Computed values

Task: estimate the r2SCAN result for a Ga atom (bonded to 4 O; 3.43 Å from the defect) at interstitial H (charge -1; as H on metal; nearest metals In at 1.7 Å, Ga at 2.9 Å, In at 2.9 Å, Ga at 3.4 Å and Ga at 3.5 Å) in amorphous InGaZnO4 of low density (5.53 g/cm³) (remark: not checked against measurements; a learned potential made the glass; usually not the lowest form at this charge; includes a lasting rearrangement of the glass; without the cell's charged background, about 0.2 eV higher per unit of positive charge; with the core hole its sign may differ).
Answer: initial-state Ga 1s core-level binding energy shift relative to the Ga average in the defect-free film 0.11 eV and initial-state ΔBE(Ga 1s) vs. the same atom without the defect -0.02 eV